With r²SCAN, we obtain for C on Si's site next to Si on C's site in 4H-SiC (space group P63mc) (4H polytype, charge 0, Cs symmetry, atom: the defect's Si, with 1 C and 3 Si as neighbours) a highest single-atom vibrational wavenumber with all other atoms frozen of 542 cm-1, a second-highest vibrational wavenumber from the single-atom partial Hessian (all other atoms frozen) of 492 cm-1 and an Einstein-oscillator wavenumber ν̃_E for one atom vibrating along its axis of smallest force constant in an otherwise rigid lattice of 491 cm-1. With r²SCAN, we obtain for the F interstitial in Si (charge -1, Td symmetry, atom: the defect's F, with 10 Si as neighbours) (remark: may depend on the cell's size and k-points) a highest single-atom vibrational wavenumber with all other atoms frozen of 184 cm-1, a second-highest vibrational wavenumber from the single-atom partial Hessian (all other atoms frozen) of 182 cm-1 and an Einstein-oscillator wavenumber ν̃_E for one atom vibrating along its axis of smallest force constant in an otherwise rigid lattice of 172 cm-1. Calculations on a C-for-Si substitution complexed with a C-for-Si substitution in alpha-quartz O2Si (charge +1, C1 symmetry, atom: the defect's C with the longer distance to its nearest O, with 3 O as neighbours) with r²SCAN yield a highest single-atom vibrational wavenumber with all other atoms frozen of 1333 cm-1, a second-highest vibrational wavenumber from the single-atom partial Hessian (all other atoms frozen) of 1276 cm-1 and an Einstein-oscillator wavenumber ν̃_E for one atom vibrating along its axis of smallest force constant in an otherwise rigid lattice of 677 cm-1. With r²SCAN, we obtain for an O-for-N substitution complexed with a P-for-Si substitution in β-N4Si3 (charge 0, Cs symmetry, atom: the defect's O, with 2 Si as neighbours) a highest single-atom vibrational wavenumber with all other atoms frozen of 886 cm-1, a second-highest vibrational wavenumber from the single-atom partial Hessian (all other atoms frozen) of 524 cm-1 and an Einstein-oscillator wavenumber ν̃_E for one atom vibrating along its axis of smallest force constant in an otherwise rigid lattice of 359 cm-1. Calculations on the H interstitial complexed with the H interstitial in HfO2 (space group Pca21) (charge 0, C1 symmetry, atom: the other of the defect's two H, with 1 H and 3 Hf as neighbours) with r²SCAN yield a highest single-atom vibrational wavenumber with all other atoms frozen of 3095 cm-1, a second-highest vibrational wavenumber from the single-atom partial Hessian (all other atoms frozen) of 1130 cm-1 and an Einstein-oscillator wavenumber ν̃_E for one atom vibrating along its axis of smallest force constant in an otherwise rigid lattice of 678 cm-1.